First-principles data

MoB2 (I41/amd) / r²SCAN / 300 K lattice-scattering resistivity in the basal plane 27.02 μΩ-cm / ρc (phonon-limited, 300 K) 55.96 μΩ-cm / electron-phonon mass enhancement parameter λ 1.550 / electronic mean free path ℓ at 300 K 2.134 nm; vs experiment: MoB2 (phase not stated): resistivity 45 μΩ cm (293 K)
ZrTaC2 (P4mm), on the lattice of TiTaC2 / GGA-PBEsol / 300 K lattice-scattering resistivity in the basal plane 14.22 μΩ-cm / ρc (phonon-limited, 300 K) 11.41 μΩ-cm / electron-phonon mass enhancement parameter λ 0.486 / electronic mean free path ℓ at 300 K 8.279 nm